Q: What does PBEsol ΔSCF on r2SCAN+rVV10 geometries give for a W atom (in F5W; bonded to 5 F, and to O of the surface) of the adsorbed product of the step O-H* + WF6 → O-WF5* + HF on AlN(10-10) with 1 ML of OH on Al and 1 ML of H on N (1 ML = one per top-layer atom of that element) (adsorbed at a surface density of 1.08 × 10¹⁴ per cm²) (remark: not checked against measurements; the surface is metastable, as it has a lower form; the product may have lower forms; less sure, as electrons probably drifted into a level that the hole pulls down; less sure for a transition metal in a compound)?
A: The core-level W 4f7/2 binding-energy shift (relative to W bonded to 6 F in gaseous WF6) is -3.37 eV.

Task: estimate the PBEsol ΔSCF on r2SCAN+rVV10 geometries result for a W atom (in Cl4W; bonded to 4 Cl, and to 5 Co of the surface) of reacted WCl6 (split into Cl4W (on Co) and 2 × Cl (on Co)) on bare Co(0001) (coverage 1.19 per nm²) (remark: not checked against measurements; other products may be lower; about the mean of a spin-split line; less sure for a transition metal in a compound).
Answer: core-level W 4f7/2 binding-energy shift (relative to W bonded to 6 Cl in gaseous WCl6, after adding the adsorbate-free surface's work function) -5.43 eV

Task: estimate the HSE06 ΔSCF on r2SCAN+rVV10 geometries result for a W atom (in F5W; bonded to 5 F, and to N of the surface) of the adsorbed product of the step WF6 → WF5* + F* on bare GaN(10-10) (coverage 1.01 per nm²) (remark: not checked against measurements; the product may have lower forms; less sure, as electrons probably drifted into a level that the hole pulls down; less sure for a transition metal in a compound).
Answer: core-level W 4f7/2 binding-energy shift (relative to W bonded to 6 F in gaseous WF6) -4.64 eV

Q: What does PBEsol ΔSCF on r2SCAN+rVV10 geometries give for a W atom (in Cl4W; bonded to 4 Cl, and to 2 O of the surface) of the adsorbed product of the step O-H* + O-WCl5* → (O)2WCl4* + HCl (earlier: WCl6 binds at O-H and loses Cl as HCl) on amorphous SiO2 with 4.1 OH per nm² (coverage 0.69 per nm²) (remark: not checked against measurements; one small patch, and a learned potential made the glass; the surface is metastable, as it has a lower form; the product may have lower forms; less sure, as electrons probably drifted into a level that the hole pulls down; less sure for a transition metal in a compound)?
A: The core-level W 4f7/2 binding-energy shift (relative to W bonded to 6 Cl in gaseous WCl6) is -0.85 eV.

Q: What does HSE06 ΔSCF on r2SCAN+rVV10 geometries give for a W atom (in F5W; bonded to 5 F, and to P of the surface) of the adsorbed product of the step WF6 → WF5* + F* on bare InP (110) substrate (adsorbed at a surface density of 0.68 × 10¹⁴ per cm²) (remark: not checked against measurements; the product may have lower forms; less sure, as electrons probably drifted into a level that the hole pulls down; less sure for a transition metal in a compound)?
A: The core-level W 4f7/2 binding-energy shift (relative to W bonded to 6 F in gaseous WF6) is -5.65 eV.